We ran HSE06+MBD-FI (on r2SCAN+D4's structures) on AgBiO2 [P21/m] (scheme: MBD-FI, parts: layers) and found that its interlayer binding energy (HSE06+MBD-FI) is 23.7 meV Å⁻². We ran HSE06+MBD-FI (on r2SCAN+U+rVV10's structures) on triclinic Mn<sub>7</sub>As<sub>10</sub>O<sub>18</sub>Br<sub>8</sub> [P-1] (scheme: MBD-FI, parts: layers) and found that its interlayer binding energy (HSE06+MBD-FI) is 10.1 meV Å⁻².